[r²SCAN+rVV10] a 6-layer stack of MoS2 in AbA BcB AbA CaC BcB CaC stacking, sites lettered from the bottom, anions in capitals (remark: not checked against measurements): site-averaged electrostatic potential difference φ_5 − φ_4 (layers indexed bottom to top) = 55.1 mV, 2D electron density gained by layer 5 from layer 4 beneath it = -1.78 ×10¹² cm⁻², site-averaged electrostatic potential difference φ_6 − φ_5 (layers indexed bottom to top) = -61.5 mV, 2D electron density gained by layer 6 from layer 5 beneath it = 1.80 ×10¹² cm⁻²
[r²SCAN+rVV10] 6L WS2 with AbA-BcB-CaC-AbA-CaC-AbA stacking, stacking listed bottom to top, anions in uppercase (remark: not checked against measurements): site-averaged electrostatic potential difference φ_5 − φ_4 (layers indexed bottom to top) = 54.0 mV, 2D electron density gained by layer 5 from layer 4 beneath it = -1.73 ×10¹² cm⁻², site-averaged electrostatic potential difference φ_6 − φ_5 (layers indexed bottom to top) = -60.4 mV, 2D electron density gained by layer 6 from layer 5 beneath it = 1.73 ×10¹² cm⁻²